Relaxed structures from a DFT study of Si on Hf's site near the interface of amorphous HfO2 on amorphous In3GaZn2O8

They can include metastable forms and reference structures, such as a clean host or a free molecule. Learned potentials proposed many of the starting structures, and made any amorphous part.

A periodic cell (Ga10Hf39In30O160SiZn20), relaxed in HSE06:
260
Lattice="11 0 0 0 11 0 0 0 26.6804" pbc="T T T"
In 1.712 9.194 0.269
O 4.354 5.726 0.358
O 5.035 10.995 0.537
Ga 0.854 4.044 0.724
O 3.478 8.247 0.727
In 9.669 1.8 0.94
O 10.512 5.353 0.911
Zn 5.082 1.857 1.1
O 0.39 7.763 1.129
O 7.037 5.282 1.435
Zn 6.909 7.368 1.417
O 7.423 9.643 1.473
O 8.86 7.329 1.585
In 9.615 9.37 1.787
In 1.916 0.919 1.907
O 0.598 2.554 1.878
O 0.704 10.197 1.887
O 1.939 5.032 1.961
In 4.859 9.494 1.97
In 3.659 6.497 2.122
Zn 7.227 0.399 2.292
O 3.563 2.136 2.422
Zn 5.928 4.119 2.443
In 8.9 5.252 2.359
Ga 0.728 6.427 2.394
O 9.243 0.39 2.472
O 6.447 2.272 2.511
O 9.183 3.194 2.778
O 5.381 7.603 2.761
O 3.112 10.388 2.921
Zn 3.024 3.791 3.283
O 2.108 7.334 3.265
O 4.603 5.017 3.46
O 5.77 10.697 3.548
O 10.496 5.95 3.661
In 1.522 9.231 3.687
Zn 4.204 0.827 3.843
O 10.252 9.093 3.883
Zn 7.762 2.438 3.97
In 10.996 3.362 4.008
O 7.893 5.634 4.247
O 0.643 1.3 4.31
In 9.934 0.119 4.514
In 5.758 6.583 4.67
In 9.224 7.386 4.666
O 1.845 3.99 4.764
O 8 0.682 4.943
O 7.266 8.102 4.881
In 6.619 9.942 5.329
O 3.453 1.323 5.494
O 7.056 3.107 5.68
O 9.795 3.69 5.65
O 3.814 6.917 5.676
O 1.822 9.296 5.736
Ga 8.084 4.663 5.86
In 1.507 1.132 6.25
In 2.586 5.271 6.222
O 4.718 9.722 6.321
O 6.307 5.524 6.363
O 10.628 0.034 6.526
O 9.883 7.923 6.547
Ga 3.33 8.48 6.514
Ga 4.239 0.42 6.908
In 7.608 1.441 6.947
Zn 5.496 3.614 6.885
Zn 0.294 9.176 6.974
O 7.412 10.381 7.211
O 5.547 1.589 7.402
O 3.82 4.278 7.503
O 8.8 5.321 7.457
O 1.006 5.521 7.489
In 10.558 3.982 7.67
O 2.716 0.3 7.904
O 0.83 2.258 7.917
Ga 9.13 7.056 7.941
O 9.053 2.321 8.076
Zn 6.36 6.07 8.184
O 2.801 8.126 8.246
In 10.286 0.591 8.568
O 7.522 7.574 8.742
O 6.318 4.104 8.818
O 0.457 9.78 8.859
Zn 1.457 6.74 8.979
In 7.013 9.681 9.096
O 10.385 7.039 9.294
Zn 5.401 1.335 9.417
Zn 2.12 1.947 9.35
In 2.599 9.803 9.523
In 4.291 4.489 9.551
O 4.992 10.404 9.585
O 7.267 1.272 9.745
O 9.02 10.064 9.739
In 8 3.372 9.756
O 10.01 4.254 9.792
O 3.969 2.476 9.889
O 5.26 6.441 9.851
O 2.65 5.684 10.25
Ga 10.481 8.823 10.258
O 10.404 1.223 10.518
O 2.296 0.468 10.732
O 1.303 8.058 10.702
Ga 9.774 5.927 10.78
In 6.987 7.083 11.008
In 3.766 7.207 11.145
O 1.633 2.989 11.187
O 7.989 5.291 11.178
O 6.642 9.108 11.164
In 8.508 0.601 11.259
O 9.137 7.685 11.339
O 3.543 9.172 11.548
In 10.592 3.056 11.571
Ga 5.147 10.142 11.555
Zn 0.741 0.411 11.843
O 8.497 2.729 11.775
In 3.54 1.939 11.921
O 4.041 4.098 12.099
In 2.021 4.809 12.101
O 10.779 9.716 12.076
O 5.395 0.9 12.24
O 10.868 5.27 12.158
O 5.4 6.811 12.576
In 1.3 8.353 12.769
Zn 8.04 4.229 12.926
In 9.095 8.828 13.091
O 8.068 10.745 13.059
O 10.806 1.545 13.152
Ga 4.976 5.137 13.249
O 2.579 6.629 13.157
O 2.578 1.037 13.556
O 5.191 9.863 13.664
O 6.392 4.184 13.837
O 1.225 3.977 13.949
O 10.677 7.546 13.852
Zn 5.84 8.072 14.106
Hf 6.341 0.433 14.232
O 7.713 7.839 14.181
Zn 3.372 10.392 14.28
O 9.218 4.623 14.408
Hf 10.947 5.64 14.355
Zn 9.737 0.786 14.669
Hf 1.15 2.098 14.674
O 2.209 8.795 14.651
O 4.295 5.35 14.974
O 5.238 1.999 15.075
Hf 3.118 7.009 15.327
O 8.03 0.582 15.41
O 0.381 10.937 15.424
O 10.43 2.483 15.658
Zn 8.253 6.89 15.7
Hf 5.798 4.003 15.8
O 1.438 5.972 15.803
O 4.811 8.037 15.769
O 2.414 2.388 16.234
O 3.089 10.784 16.208
O 5.814 10.764 16.192
O 7.515 2.978 16.345
O 9.961 6.034 16.25
Hf 9.297 3.962 16.446
O 6.882 5.593 16.416
Hf 1.399 9.754 16.588
Hf 4.298 1.321 16.765
O 7.542 8.117 17.203
Hf 7.75 1.14 17.309
O 4.485 3.527 17.283
O 2.412 7.779 17.282
O 10.728 8.315 17.434
Hf 5.653 9.079 17.39
O 0.182 4.214 17.572
Hf 0.617 6.418 17.668
Hf 2.089 3.354 17.93
O 9.158 10.704 17.894
O 5.946 1.532 18.037
O 9.289 2.161 18.207
O 8.63 4.714 18.239
Hf 7.025 6.077 18.38
Hf 9.056 8.785 18.44
O 1.305 10.647 18.408
O 5.218 7.372 18.456
O 4.045 9.801 18.514
O 3.417 1.875 18.703
O 2.194 5.26 18.713
O 0.855 2.168 18.972
O 6.722 10.025 18.995
Hf 10.544 0.569 19.204
Hf 3.424 7.987 19.235
O 5.938 4.799 19.283
Hf 5.31 2.949 19.422
Hf 10.113 3.672 19.418
O 10.672 5.818 19.565
O 8.336 7.169 19.557
O 1.373 7.67 19.732
Hf 2.773 0.333 19.904
O 10.033 9.488 20.067
Si 6.006 10.399 20.446
O 4.86 0.612 20.5
O 6.923 2.516 20.454
O 9.995 1.857 20.717
Hf 1.518 5.741 20.674
O 3.576 6.528 20.695
O 8.844 4.416 20.818
O 2.804 9.451 20.787
O 0.838 0.091 20.882
O 0.68 3.884 20.96
O 5.308 9.067 21.102
O 4.395 3.567 21.183
Hf 9.295 6.305 21.179
Hf 0.718 9.023 21.236
O 7.256 10.722 21.449
O 2.563 1.696 21.529
Hf 0.598 2.022 21.947
O 0.101 6.913 21.93
Hf 7.484 3.485 22.013
O 8.067 7.609 22.137
Hf 4.388 5.425 22.214
O 6.411 5.215 22.358
O 2.257 5.567 22.573
Hf 3.939 9.057 22.617
Hf 4.222 2.081 22.699
Hf 8.188 9.532 22.671
O 10.214 9.388 22.792
O 1.954 8.506 22.878
O 8.817 5.335 23.128
O 4.238 10.972 23.121
O 6.213 2.322 23.261
O 8.848 2.582 23.298
O 4.808 7.284 23.297
O 4.045 3.988 23.639
O 0.701 0.582 23.681
O 0.47 3.127 23.712
Hf 7.234 6.591 23.81
Hf 1.357 6.81 23.854
O 7.249 8.665 24.25
O 8.633 10.894 24.259
O 3.245 1.773 24.548
Hf 9.772 4.101 24.478
Hf 7.548 1.689 24.703
Hf 10.537 10.212 24.671
O 10.907 5.848 24.899
O 3.771 9.144 24.852
O 6.149 0.181 24.964
O 5.751 5.738 25.018
O 2.814 6.257 25.084
Hf 1.202 1.852 25.224
Hf 4.144 0.057 25.269
O 0.578 8.453 25.253
O 8.109 3.49 25.516
O 8.351 6.348 25.512
Hf 3.896 4.298 25.614
Hf 4.495 7.342 25.62
Hf 7.315 9.868 26.079
O 10.861 0.556 26.151
O 10.65 3.092 26.151
O 9.312 9.137 26.221
O 2.199 3.46 26.266
Zn 6.823 4.677 26.304
O 5.321 3.138 26.378
Hf 10.016 7.07 26.357
O 2.384 0.246 26.486
O 7.974 0.942 26.646
O 6.054 8.274 26.551

A periodic cell (Ga10Hf39In30O160SiZn20, charge -1, net moment 1 μB), relaxed in HSE06:
260
Lattice="11 0 0 0 11 0 0 0 26.6804" pbc="T T T"
O 4.346 5.716 0.349
In 1.712 9.191 0.274
O 5.038 10.979 0.521
Ga 0.844 4.041 0.719
O 3.482 8.24 0.714
In 9.656 1.799 0.941
O 10.495 5.34 0.887
Zn 5.082 1.846 1.099
O 0.399 7.738 1.112
O 7.027 5.275 1.428
Zn 6.905 7.365 1.415
O 7.415 9.64 1.465
O 8.858 7.322 1.559
In 9.613 9.36 1.79
In 1.894 0.914 1.939
O 0.582 2.546 1.854
O 0.701 10.18 1.879
O 1.933 5.025 1.954
In 4.851 9.494 1.976
In 3.662 6.486 2.122
Zn 7.231 0.377 2.334
O 3.559 2.131 2.414
In 8.895 5.248 2.352
Ga 0.734 6.424 2.397
O 9.241 0.379 2.463
O 6.444 2.258 2.506
Zn 5.939 4.11 2.467
O 5.383 7.598 2.749
O 9.174 3.189 2.766
O 3.109 10.383 2.925
Zn 3.022 3.782 3.291
O 2.114 7.331 3.261
O 4.598 5.012 3.462
O 5.766 10.684 3.555
O 10.496 5.932 3.653
In 1.524 9.226 3.711
Zn 4.211 0.832 3.839
O 10.255 9.078 3.88
Zn 7.765 2.437 3.969
In 10.986 3.373 4.009
O 7.886 5.625 4.24
O 0.655 1.303 4.288
In 9.944 0.112 4.512
In 5.756 6.58 4.674
In 9.227 7.38 4.678
O 1.845 3.979 4.775
O 8.003 0.677 4.937
O 7.264 8.091 4.892
In 6.626 9.934 5.344
O 3.463 1.333 5.491
O 7.051 3.106 5.676
O 9.789 3.697 5.661
O 3.824 6.913 5.689
O 1.837 9.274 5.762
Ga 8.08 4.665 5.863
In 1.511 1.171 6.242
In 2.585 5.271 6.224
O 4.728 9.722 6.348
O 6.307 5.517 6.37
O 10.645 0.05 6.53
Ga 3.346 8.471 6.539
O 9.885 7.935 6.56
Ga 4.242 0.427 6.903
In 7.616 1.444 6.936
Zn 5.492 3.613 6.881
Zn 0.299 9.188 6.977
O 7.43 10.384 7.225
O 5.554 1.59 7.413
O 3.813 4.265 7.508
O 8.794 5.33 7.468
O 1.008 5.531 7.497
In 10.556 3.994 7.675
O 2.723 0.326 7.911
O 0.83 2.274 7.928
Ga 9.131 7.065 7.949
O 9.048 2.326 8.09
Zn 6.372 6.071 8.186
O 2.835 8.123 8.286
In 10.291 0.597 8.568
O 6.318 4.107 8.829
O 7.524 7.58 8.76
O 0.47 9.784 8.872
Zn 1.461 6.746 8.981
In 7.019 9.693 9.107
Zn 2.132 1.954 9.347
O 10.387 7.044 9.306
Zn 5.4 1.338 9.415
In 4.293 4.493 9.545
In 2.613 9.824 9.52
O 4.983 10.406 9.608
O 7.261 1.262 9.768
In 7.998 3.368 9.761
O 10.01 4.261 9.805
O 9.029 10.063 9.755
O 3.975 2.482 9.905
O 5.263 6.447 9.852
O 2.654 5.682 10.259
Ga 10.491 8.825 10.264
O 10.408 1.226 10.523
O 2.303 0.477 10.742
O 1.31 8.049 10.716
Ga 9.774 5.931 10.788
In 6.988 7.09 11.007
In 3.762 7.227 11.118
O 1.635 2.993 11.201
O 7.988 5.297 11.192
O 6.645 9.116 11.181
In 8.516 0.6 11.268
O 9.14 7.688 11.351
In 10.594 3.06 11.57
O 3.538 9.18 11.584
Ga 5.146 10.148 11.567
Zn 0.743 0.413 11.841
O 8.5 2.731 11.786
In 3.542 1.944 11.931
O 4.037 4.094 12.122
In 2.024 4.815 12.108
O 10.786 9.719 12.086
O 10.871 5.277 12.17
O 5.397 0.904 12.264
O 5.388 6.818 12.576
In 1.308 8.358 12.777
Zn 8.043 4.235 12.928
In 9.099 8.829 13.097
O 8.08 10.75 13.076
O 10.809 1.545 13.156
O 2.565 6.626 13.187
Ga 4.976 5.145 13.252
O 2.581 1.04 13.568
O 5.197 9.866 13.68
O 6.395 4.195 13.845
O 10.681 7.555 13.868
O 1.225 3.979 13.961
Zn 5.838 8.069 14.102
Hf 6.343 0.436 14.235
O 7.713 7.841 14.186
Zn 3.374 10.392 14.282
O 9.222 4.63 14.413
Hf 10.954 5.646 14.358
Zn 9.735 0.779 14.664
Hf 1.148 2.101 14.674
O 2.21 8.8 14.665
O 4.299 5.351 14.983
O 5.242 2.004 15.082
Hf 3.117 7.005 15.329
O 8.031 0.588 15.419
O 0.375 10.931 15.43
O 10.426 2.479 15.661
Zn 8.257 6.888 15.699
Hf 5.797 4.005 15.802
O 1.442 5.968 15.813
O 4.812 8.036 15.77
O 2.412 2.386 16.236
O 3.09 10.787 16.212
O 5.814 10.768 16.199
O 9.964 6.037 16.256
O 7.516 2.982 16.35
Hf 9.301 3.963 16.444
O 6.883 5.597 16.416
Hf 1.4 9.752 16.587
Hf 4.297 1.323 16.767
O 7.543 8.118 17.202
Hf 7.749 1.143 17.314
O 4.478 3.53 17.285
O 2.413 7.78 17.287
O 10.73 8.318 17.435
Hf 5.652 9.078 17.386
O 0.185 4.213 17.572
Hf 0.619 6.42 17.674
Hf 2.092 3.354 17.929
O 9.157 10.705 17.895
O 5.944 1.536 18.039
O 9.29 2.161 18.21
O 8.632 4.716 18.235
Hf 7.029 6.078 18.378
Hf 9.056 8.786 18.439
O 1.307 10.646 18.41
O 5.221 7.372 18.457
O 4.049 9.8 18.511
O 3.417 1.874 18.703
O 2.196 5.26 18.713
O 0.857 2.165 18.969
O 6.723 10.027 18.991
Hf 10.545 0.569 19.203
Hf 3.427 7.989 19.237
O 5.94 4.8 19.277
Hf 5.309 2.952 19.424
Hf 10.117 3.672 19.416
O 10.673 5.817 19.563
O 8.34 7.17 19.554
O 1.374 7.668 19.73
Hf 2.769 0.335 19.906
O 10.032 9.489 20.064
Si 6.003 10.396 20.441
O 4.859 0.61 20.496
O 6.922 2.519 20.452
O 9.996 1.855 20.715
Hf 1.518 5.74 20.674
O 3.576 6.527 20.693
O 8.841 4.414 20.806
O 2.803 9.453 20.782
O 0.836 0.088 20.881
O 0.679 3.883 20.956
O 5.302 9.064 21.092
O 4.387 3.568 21.177
Hf 9.294 6.301 21.18
Hf 0.717 9.022 21.235
O 7.252 10.718 21.445
O 2.559 1.696 21.525
O 0.101 6.911 21.925
Hf 0.595 2.019 21.952
Hf 7.487 3.488 22.014
O 8.066 7.604 22.129
Hf 4.386 5.426 22.217
O 6.407 5.213 22.35
O 2.255 5.566 22.569
Hf 3.939 9.054 22.616
Hf 4.22 2.08 22.698
Hf 8.191 9.529 22.664
O 10.217 9.381 22.784
O 1.956 8.504 22.871
O 8.811 5.326 23.112
O 4.23 10.971 23.112
O 6.21 2.321 23.248
O 8.85 2.578 23.288
O 4.812 7.281 23.287
O 4.041 3.985 23.633
O 0.696 0.581 23.675
O 0.47 3.126 23.705
Hf 7.229 6.59 23.808
Hf 1.355 6.81 23.855
O 7.248 8.665 24.236
O 8.635 10.893 24.239
O 3.243 1.773 24.541
Hf 9.77 4.098 24.476
Hf 7.547 1.681 24.693
Hf 10.533 10.205 24.671
O 3.777 9.139 24.84
O 6.145 0.176 24.946
O 10.905 5.843 24.884
O 5.747 5.73 25.011
O 2.813 6.254 25.071
Hf 1.198 1.843 25.228
O 0.578 8.448 25.244
Hf 4.138 0.054 25.267
O 8.095 3.49 25.496
O 8.353 6.339 25.492
Hf 3.891 4.289 25.61
Hf 4.494 7.337 25.623
O 10.855 0.545 26.142
O 10.639 3.08 26.133
Hf 7.309 9.869 26.078
O 9.305 9.132 26.204
O 2.186 3.465 26.25
Zn 6.809 4.662 26.305
O 5.312 3.119 26.36
Hf 10.012 7.064 26.351
O 2.381 0.245 26.475
O 6.066 8.257 26.527
O 7.975 0.936 26.62
